Computed values

At the DD-PBE0 on HSE06 geometries level, S_N–Ge_Al in AlN (charge +1, spin 1/2, about Cs symmetry, nucleus: Al with 4 N at 1.87 to 1.90 Å, 3.21 Å from the atom with the most spin, mean of 2 alike) (remark: this charge is never the stable one; the isotropic part lacks core polarization) shows an isotropic ²⁷Al hyperfine coupling a of 13.1 MHz and an axial ²⁷Al hyperfine coupling b (A∥ = a + 2b) of 1.38 MHz.

According to DD-PBE0 on HSE06 geometries, Mg_Al–Ge_Al in α-Al₂O₃ (R3̄c, no. 167) (charge +1, spin 1/2, about C1 symmetry, nucleus: Al with 6 O at 1.79 to 2.22 Å, 2.22 Å from the atom with the most spin) (remark: HSE06, which gave the structure, may spread the hole too far; the isotropic part lacks core polarization) has an isotropic ²⁷Al hyperfine coupling a of -18.9 MHz and an axial ²⁷Al hyperfine coupling b (A∥ = a + 2b) of 1.33 MHz.

According to r²SCAN on HSE06 geometries, Al on Ge's site next to Al on Ge's site in rutile GeO2 (P42/mnm) (charge 0, spin 1, about Cs symmetry, nucleus: Al with 6 O at 1.85 to 2.02 Å, part of the defect, 2.02 Å from the atom with the most spin) (remark: the isotropic part lacks core polarization) has an isotropic ²⁷Al hyperfine coupling a of -7.32 MHz and an axial ²⁷Al hyperfine coupling b (A∥ = a + 2b) of 0.37 MHz.

At the PBEsol on HSE06 geometries level, W_Hf–Al_Zr in ordered Hf₀.₅Zr₀.₅O₂ (Pc, no. 7) (polar orthorhombic phase, Hf and Zr in alternate (001) planes, charge -3, spin 1, about C1 symmetry, nucleus: Al with 6 O at 1.83 to 2.09 Å, part of the defect, 3.66 Å from the atom with the most spin) (remark: the isotropic part lacks core polarization) shows an isotropic ²⁷Al hyperfine coupling a of 18.2 MHz and an axial ²⁷Al hyperfine coupling b (A∥ = a + 2b) of 0.91 MHz.

According to HSE06, Hᵢ–Al_Si in ZrSiO₄ (I4₁/amd, no. 141) (charge +1, spin 1/2, about C1 symmetry, nucleus: Al with 4 O at 1.68 to 1.81 Å, part of the defect, 1.81 Å from the atom with the most spin) (remark: the isotropic part lacks core polarization) has an isotropic ²⁷Al hyperfine coupling a of -21.1 MHz and an axial ²⁷Al hyperfine coupling b (A∥ = a + 2b) of 1.48 MHz.

At the r²SCAN on HSE06 geometries level, Ti_Hf–Al_Si in zircon-type HfSiO₄ (charge 0, spin 1/2, about Cs symmetry, nucleus: Al with 4 O at 1.70 to 1.83 Å, part of the defect, 1.83 Å from the atom with the most spin) (remark: the isotropic part lacks core polarization) shows an isotropic ²⁷Al hyperfine coupling a of -22.3 MHz and an axial ²⁷Al hyperfine coupling b (A∥ = a + 2b) of 1.21 MHz.